DFT results

crystal	symmetry	method	result
Mo₃V₂HfSi₃	#38	r²SCAN	ρ_calc 8.121 g/cm3; average distance from each atom to its closest neighbor 2.511 Å; lattice parameter a 3.248 Å; cell length b 11.99 Å; c 6.850 Å; mean nearest-neighbour (NN) distance of hafnium for a coordination number of 11 2.830 Å
BiSc₆Sb₂Se₃	#12	r²SCAN	ρ_calc 5.748 g/cm3; average distance from each atom to its closest neighbor 2.797 Å; lattice parameter a 6.946 Å; cell length b 12.03 Å; c 7.023 Å; conventional unit cell angle β 109.3 deg
MnRh6CdIn4	Cmmm	r²SCAN	ρ_calc 10.68 g/cm3; average distance from each atom to its closest neighbor 2.731 Å; lattice parameter a 4.489 Å; cell length b 13.48 Å; c 6.391 Å; mean nearest-neighbour (NN) distance of indium for a coordination number of 8 2.752 Å
AlGa₄InAs₃N₃	#1	r²SCAN	ρ_calc 5.649 g/cm3; average distance from each atom to its closest neighbor 2.100 Å; lattice parameter a 5.850 Å; cell length b 6.270 Å; c 6.281 Å; mean nearest-neighbour (NN) distance of nitrogen for a coordination number of 4 2.027 Å
V12MoWMn2	I4/mmm	r²SCAN	ρ_calc 7.929 g/cm3; average distance from each atom to its closest neighbor 2.554 Å; lattice parameter a 5.924 Å; c 11.95 Å; mean nearest-neighbour (NN) distance of molybdenum for a coordination number of 8 2.601 Å; mean nearest-neighbour (NN) distance of tungsten for a coordination number of 8 2.610 Å
Sn₄In₃AlBa₄H₄	#156	HSE06	ρ_calc 5.563 g/cm3; average distance from each atom to its closest neighbor 2.320 Å; lattice parameter a 9.440 Å; c 5.414 Å; mean In NN distance 1.939 Å; mean Al NN distance 1.715 Å
Cd₄Mg₂SSe₅	#1	r²SCAN	ρ_calc 4.681 g/cm3; average distance from each atom to its closest neighbor 2.550 Å; lattice parameter a 6.949 Å; cell length b 7.378 Å; c 7.388 Å; mean nearest-neighbour (NN) distance of cadmium for a coordination number of 4 2.640 Å
Pt₄Ta₄Si₃Ge	#8	r²SCAN	ρ_calc 14.73 g/cm3; average distance from each atom to its closest neighbor 2.506 Å; lattice parameter a 8.373 Å; cell length b 7.011 Å; c 6.996 Å; conventional unit cell angle β 114.2 deg
Pd₅AuPt₂	#139	r²SCAN	ρ_calc 15.15 g/cm3; average distance from each atom to its closest neighbor 2.788 Å; lattice parameter a 5.580 Å; c 7.882 Å; mean nearest-neighbour (NN) distance of palladium for a coordination number of 12 2.789 Å
CuPd₂CaSrGe₃	#1	r²SCAN	ρ_calc 6.407 g/cm3; average distance from each atom to its closest neighbor 2.633 Å; lattice parameter a 6.127 Å; cell length b 6.133 Å; c 8.857 Å; mean nearest-neighbour (NN) distance of calcium for a coordination number of 14 3.280 Å
TiZr₃La₂Ba₂N₁₀	#107	r²SCAN	ρ_calc 5.917 g/cm3; average distance from each atom to its closest neighbor 2.210 Å; lattice parameter a 5.819 Å; c 16.81 Å; mean nearest-neighbour (NN) distance of titanium for a coordination number of 5 2.019 Å; mean nearest-neighbour (NN) distance of zirconium for a coordination number of 5 2.137 Å
TaTi3Pt2Al6	P3m1	r²SCAN	ρ_calc 7.805 g/cm3; average distance from each atom to its closest neighbor 2.650 Å; lattice parameter a 5.163 Å; c 8.077 Å; mean nearest-neighbour (NN) distance of tantalum for a coordination number of 16 3.008 Å; mean nearest-neighbour (NN) distance of titanium for a coordination number of 16 3.018 Å